DFT results

Q: What does RPBE on rescaled r2SCAN geometries give for an excess fluorine atom in a-Ta$_{4}$N (in one cell, at the highest saddle of the easiest endless path, with nearby atoms Ta 2.15, Ta 2.17, Ta 2.23, Ta 2.30 Å away, without zero-point energy) (remark: not checked against measurements; a most stable site has a host atom moved to another place, and a lower one may have been missed; for H in metallic glasses such barriers are mostly above the measured ones; a learned potential made the glass)?
A: The diffusion activation energy E$_{D}$ is 1.71 eV.

Task: estimate the DFT (r2SCAN) result for an excess chlorine atom in a-Ti$_{42}$C$_{17}$N$_{41}$ (zero-point energy omitted, average of the model structures) (remark: not checked against measurements; the glass itself settled at a saddle, which makes this unsure; a site's energy may be too low, if the glass itself settled; a most stable site has a host atom moved to another place, and a lower one may have been missed; an unconverged hop may be higher; leaves out a cell with no converged saddle; for H in metallic glasses such barriers are mostly above the measured ones; a learned potential made the glass).
Answer: diffusion activation energy E$_{D}$ 4.63 eV

Task: estimate the RPBE on rescaled r2SCAN geometries result for an excess carbon atom in a-TaC (single periodic cell, highest barrier point of the easiest cell-spanning diffusion path, surrounded by C at 1.46 Å and three Ta at 2.01, 2.04, 2.11 Å, static energies without ZPE) (remark: not checked against measurements; the glass itself settled at a site, which makes this unsure; a cell of the glass isn't fully settled; the settled glass's own saddles weren't calculated, which makes the barrier unsure; a most stable site has a host atom moved to another place, and a lower one may have been missed; the chain of hops may not join up in DFT; exchange with the host's own atoms wasn't searched, and may be easier; for H in metallic glasses such barriers are mostly above the measured ones; a learned potential made the glass).
Answer: diffusion activation energy E$_{D}$ 3.49 eV

Task: estimate the RPBE on rescaled r2SCAN geometries result for an excess bromine atom in a-Ti$_{35}$Si$_{22}$N$_{43}$ (zero-point energy omitted, average of the model structures) (remark: not checked against measurements; a site's energy may be too low, if the glass itself settled; a saddle's energy may be too low, if the glass itself settled; a most stable site has a host atom moved to another place, and a lower one may have been missed; leaves out a cell with no converged saddle; for H in metallic glasses such barriers are mostly above the measured ones; a learned potential made the glass).
Answer: diffusion activation energy E$_{D}$ 4.72 eV

Q: What does DFT (r2SCAN) give for an excess oxygen atom in a-Ti$_{35}$Si$_{22}$N$_{43}$ (single cell, highest saddle of the easiest percolating path, neighbours Si 1.84, Si 1.85, Ti 2.09 Å, no ZPE) (remark: not checked against measurements; a most stable site has a host atom moved to another place, and a lower one may have been missed; for H in metallic glasses such barriers are mostly above the measured ones; a learned potential made the glass)?
A: The diffusion activation energy E$_{D}$ is 2.70 eV.

Q: What does RPBE on rescaled r2SCAN geometries give for an excess carbon atom in a-Ta$_{50}$C$_{25}$N$_{25}$ (zero-point energy omitted, average of the model structures) (remark: not checked against measurements; a most stable site has a host atom moved to another place, and a lower one may have been missed; one hop may have a higher saddle; exchange with the host's own atoms wasn't searched, and may be easier; for H in metallic glasses such barriers are mostly above the measured ones; a learned potential made the glass)?
A: The diffusion activation energy E$_{D}$ is 2.99 eV.

Task: estimate the PBEsol on rescaled r2SCAN geometries result for an excess oxygen atom in a-TaB$_{2}$ (zero-point energy omitted, average of the model structures) (remark: not checked against measurements; a saddle's energy may be too low, if the glass itself settled; a most stable site has a host atom moved to another place, and a lower one may have been missed; one hop may have a higher saddle; an unconverged hop may be higher; for H in metallic glasses such barriers are mostly above the measured ones; a learned potential made the glass).
Answer: diffusion activation energy E$_{D}$ 3.02 eV

Q: What does PBEsol on rescaled r2SCAN geometries give for an excess boron atom in a-TaN (in one cell, at the highest saddle of the easiest endless path, with nearby atoms N 2.02, N 2.09, Ta 2.14, Ta 2.20, Ta 2.21, Ta 2.36, Ta 2.43 Å away, without zero-point energy) (remark: not checked against measurements; a most stable site has a host atom moved to another place, and a lower one may have been missed; for H in metallic glasses such barriers are mostly above the measured ones; a learned potential made the glass)?
A: The diffusion activation energy E$_{D}$ is 2.95 eV.

Q: What does DFT (r2SCAN) give for an excess chlorine atom in a-Ta$_{4}$N$_{5}$ (zero-point energy omitted, average of the model structures) (remark: not checked against measurements; a most stable site has a host atom moved to another place, and a lower one may have been missed; an unconverged hop may be higher; leaves out a cell with no converged saddle; for H in metallic glasses such barriers are mostly above the measured ones; a learned potential made the glass)?
A: The diffusion activation energy E$_{D}$ is 4.16 eV.

Q: What does DFT (r2SCAN) give for an excess chlorine atom in a-W$_{64}$B$_{20}$N$_{16}$ (in one cell, at the highest saddle of the easiest endless path, with nearby atoms W 2.22, W 2.27, W 2.31, W 2.44, N 2.53, N 2.55, W 2.57 Å away, without zero-point energy) (remark: not checked against measurements; a most stable site has a host atom moved to another place, and a lower one may have been missed; an unconverged hop may be higher; for H in metallic glasses such barriers are mostly above the measured ones; a learned potential made the glass)?
A: The diffusion activation energy E$_{D}$ is 5.05 eV.

Q: What does RPBE on rescaled r2SCAN geometries give for an excess oxygen atom in a-Zr$_{41}$Si$_{11}$N$_{48}$ (zero-point energy omitted, average of the model structures) (remark: not checked against measurements; a most stable site has a host atom moved to another place, and a lower one may have been missed; the glass itself settled at a site, which makes this unsure; leaves out a cell with no converged saddle; for H in metallic glasses such barriers are mostly above the measured ones; a learned potential made the glass)?
A: The diffusion activation energy E$_{D}$ is 2.39 eV.

Q: What does RPBE on rescaled r2SCAN geometries give for an excess argon atom in a-Ti$_{35}$Al$_{15}$N$_{50}$ (in one cell, at the highest saddle of the easiest endless path, with nearby atoms Ti 2.41, Ti 2.49, Ti 2.60, N 2.64, N 2.66, Ti 2.66, N 2.72, N 2.76, Ti 2.84 Å away, without zero-point energy) (remark: not checked against measurements; the glass itself settled at a site, which makes this unsure; a most stable site has a host atom moved to another place, and a lower one may have been missed; an unconverged hop may be higher; for H in metallic glasses such barriers are mostly above the measured ones; a learned potential made the glass)?
A: The diffusion activation energy E$_{D}$ is 4.55 eV.

Task: estimate the PBEsol on rescaled r2SCAN geometries result for an extra O atom in amorphous Ti38B25N37 (in one cell, at the highest saddle of the easiest endless path, with nearby atoms Ti 1.82, Ti 1.85, Ti 1.91 Å away, without zero-point energy) (remark: not checked against measurements; a most stable site has a host atom moved to another place, and a lower one may have been missed; for H in metallic glasses such barriers are mostly above the measured ones; a learned potential made the glass).
Answer: diffusion activation energy E$_{D}$ 4.01 eV

Q: What does DFT (r2SCAN) give for an excess fluorine atom in a-Ta$_{36}$Si$_{14}$N$_{50}$ (zero-point energy omitted, average of the model structures) (remark: not checked against measurements; a cell of the glass isn't fully settled; the settled glass's own saddles weren't calculated, which makes the barrier unsure; a most stable site has a host atom moved to another place, and a lower one may have been missed; for H in metallic glasses such barriers are mostly above the measured ones; a learned potential made the glass)?
A: The diffusion activation energy E$_{D}$ is 2.76 eV.

Task: estimate the DFT (r2SCAN) result for an excess boron atom in a-W$_{2}$N (in one cell, at the highest saddle of the easiest endless path, with nearby atoms W 1.99, W 2.09, W 2.16, W 2.21 Å away, without zero-point energy) (remark: not checked against measurements; the glass itself settled at a site, which makes this unsure; a most stable site has a host atom moved to another place, and a lower one may have been missed; for H in metallic glasses such barriers are mostly above the measured ones; a learned potential made the glass).
Answer: diffusion activation energy E$_{D}$ 3.43 eV